* TaF3 (space group Pm-3m): G₀W₀@r2SCAN lifetime of electrons at 2 eV by G0W0 1.2 fs, inelastic mean free path of electrons at 2 eV by G0W0 0.4 nm, inelastic mean free path of electrons at 5 eV by G0W0 0.2 nm
* ZnGaAl2 (space group R3m): G₀W₀@r2SCAN lifetime of electrons at 2 eV by G0W0 14.0 fs, inelastic mean free path of electrons at 2 eV by G0W0 21.9 nm, inelastic mean free path of electrons at 5 eV by G0W0 4.5 nm, lifetime of holes at 2 eV by G0W0 11.1 fs, inelastic mean free path of holes at 2 eV by G0W0 15.3 nm
* hexagonal ZnAu4Sr (space group No. 187): G₀W₀@r2SCAN lifetime of electrons at 2 eV by G0W0 7.3 fs, inelastic mean free path of electrons at 2 eV by G0W0 5.5 nm, inelastic mean free path of electrons at 5 eV by G0W0 1.4 nm, lifetime of holes at 2 eV by G0W0 9.2 fs, inelastic mean free path of holes at 2 eV by G0W0 5.3 nm
* cubic Y4ON3 (space group No. 221): G₀W₀@r2SCAN lifetime of electrons at 2 eV by G0W0 5.0 fs, inelastic mean free path of electrons at 2 eV by G0W0 4.0 nm, inelastic mean free path of electrons at 5 eV by G0W0 0.9 nm, lifetime of holes at 2 eV by G0W0 30.6 fs, inelastic mean free path of holes at 2 eV by G0W0 10.6 nm
* rhombohedral ordered Mg0.25Zn0.75Au (space group No. 166): G₀W₀@r2SCAN lifetime of electrons at 2 eV by G0W0 21.0 fs, inelastic mean free path of electrons at 2 eV by G0W0 25.7 nm, inelastic mean free path of electrons at 5 eV by G0W0 4.7 nm, lifetime of holes at 2 eV by G0W0 14.6 fs, inelastic mean free path of holes at 2 eV by G0W0 14.9 nm
* C15 ZrCr2 (space group Fd-3m), start: r²SCAN: G₀W₀@r2SCAN lifetime of electrons at 2 eV by G0W0 6.8 fs, inelastic mean free path of electrons at 2 eV by G0W0 1.5 nm, lifetime of holes at 2 eV by G0W0 3.8 fs, inelastic mean free path of holes at 2 eV by G0W0 0.7 nm, inelastic mean free path of electrons at 5 eV by G0W0 0.6 nm
* Al25Si4 (space group I-43m), start: r²SCAN: G₀W₀@r2SCAN lifetime of electrons at 2 eV by G0W0 11.7 fs, inelastic mean free path of electrons at 2 eV by G0W0 8.8 nm, lifetime of holes at 2 eV by G0W0 9.8 fs, inelastic mean free path of holes at 2 eV by G0W0 6.5 nm, inelastic mean free path of electrons at 5 eV by G0W0 1.6 nm
* cubic TiGe3 (space group No. 221), start: r²SCAN: G₀W₀@r2SCAN lifetime of electrons at 2 eV by G0W0 1.9 fs, inelastic mean free path of electrons at 2 eV by G0W0 1.3 nm, lifetime of holes at 2 eV by G0W0 7.6 fs, inelastic mean free path of holes at 2 eV by G0W0 7.4 nm, inelastic mean free path of electrons at 5 eV by G0W0 1.2 nm
* rhombohedral Cu4CaP2 (space group No. 166): G₀W₀@r2SCAN lifetime of electrons at 2 eV by G0W0 10.8 fs, inelastic mean free path of electrons at 2 eV by G0W0 4.8 nm, inelastic mean free path of electrons at 5 eV by G0W0 1.5 nm, lifetime of holes at 2 eV by G0W0 7.8 fs, inelastic mean free path of holes at 2 eV by G0W0 2.6 nm
* tetragonal ZnCu3 (space group No. 139): G₀W₀@r2SCAN lifetime of electrons at 2 eV by G0W0 11.4 fs, inelastic mean free path of electrons at 2 eV by G0W0 16.0 nm, inelastic mean free path of electrons at 5 eV by G0W0 4.3 nm, lifetime of holes at 2 eV by G0W0 25.7 fs, inelastic mean free path of holes at 2 eV by G0W0 5.1 nm
* orthorhombic cobalt ditelluride (space group No. 62), start: r²SCAN: G₀W₀@r2SCAN lifetime of electrons at 2 eV by G0W0 4.3 fs, inelastic mean free path of electrons at 2 eV by G0W0 1.6 nm, lifetime of holes at 2 eV by G0W0 3.7 fs, inelastic mean free path of holes at 2 eV by G0W0 0.7 nm, inelastic mean free path of electrons at 5 eV by G0W0 2.2 nm
* tetragonal Ga8AuMg2 (space group No. 123), start: r²SCAN: G₀W₀@r2SCAN lifetime of electrons at 2 eV by G0W0 12.2 fs, inelastic mean free path of electrons at 2 eV by G0W0 11.6 nm, lifetime of holes at 2 eV by G0W0 10.7 fs, inelastic mean free path of holes at 2 eV by G0W0 11.4 nm, inelastic mean free path of electrons at 5 eV by G0W0 2.8 nm
* Mo2O (space group I41/amd): G₀W₀@r2SCAN lifetime of electrons at 2 eV by G0W0 3.9 fs, inelastic mean free path of electrons at 2 eV by G0W0 1.2 nm, inelastic mean free path of electrons at 5 eV by G0W0 0.6 nm, lifetime of holes at 2 eV by G0W0 5.0 fs, inelastic mean free path of holes at 2 eV by G0W0 2.0 nm
* Ge2Sb2Te3 (space group R-3m), start: r²SCAN: G₀W₀@r2SCAN lifetime of electrons at 2 eV by G0W0 18.0 fs, inelastic mean free path of electrons at 2 eV by G0W0 13.9 nm, lifetime of holes at 2 eV by G0W0 4.7 fs, inelastic mean free path of holes at 2 eV by G0W0 3.9 nm, inelastic mean free path of electrons at 5 eV by G0W0 1.9 nm
* TlTe3 (space group Im-3m): G₀W₀@r2SCAN lifetime of electrons at 2 eV by G0W0 4.6 fs, inelastic mean free path of electrons at 2 eV by G0W0 5.0 nm, inelastic mean free path of electrons at 5 eV by G0W0 2.5 nm, lifetime of holes at 2 eV by G0W0 5.5 fs, inelastic mean free path of holes at 2 eV by G0W0 5.0 nm
* orthorhombic HfGe (space group No. 63): G₀W₀@r2SCAN lifetime of electrons at 2 eV by G0W0 11.3 fs, inelastic mean free path of electrons at 2 eV by G0W0 7.1 nm, inelastic mean free path of electrons at 5 eV by G0W0 1.1 nm, lifetime of holes at 2 eV by G0W0 10.6 fs, inelastic mean free path of holes at 2 eV by G0W0 4.5 nm